Q: What does EAM (force field) give for Fe2Pt3PdNi2 in Pmm2 (uniaxially strained by -2.4% along [001], zero transverse strain)?
A: The energy relative to the unstrained structure is 5.077 meV/atom and the uniaxial normal stress (compression negative) is -5.351 GPa.

Q: What does PBE give for Ge2SiC in Pmm2 (uniaxially strained by +2% along [010], zero transverse strain) (remark: doubtful)?
A: The energy relative to the unstrained structure is 3.655 meV/atom.